r2SCAN ΔSCF on r2SCAN+rVV10 geometries run on GaN(0001) with NH2 (θ = 3/4) and NH3 (θ = 1/4) coadsorbed on separate top-layer Ga atoms, surface Ga atom (bonded to 4 N; 1.9 Å below the surface's top heavy atom; one of 12 alike) (remark: its lab check passed, but had no case like this; the slab has an unscreened polarization field) finished: final-state (screening) contribution to the Ga 2p3/2 binding energy shift from the substrate line = 0.17 eV